Calculated properties

formula & case & functional & remark & mean F-Si ICOHP (added F bonded to 1 Si) [eV] & mean F-Si bond order ICOBI (added F bonded to 1 Si) \\
\hline
SiO$_2$(0001) α-quartz surface bearing 9.7 F atoms per square nanometre, after each of 2.1 O atoms per square nanometre was swapped for 2 F atoms & 1.44 nm² surface cell & r2SCAN+rVV10 & from a provisional projection & -9.18 & 0.68 \\